Simulation summary

crystal	space group	theory	binding energy E$_{bind}$ of the lowest momentum-direct exciton [eV]	optical gap (lowest bright exciton) [eV]	refractive index n at 589 nm with electron-hole interaction
InGaWO6	P-31c	HSE06+BSE	0.651	3.748	2.382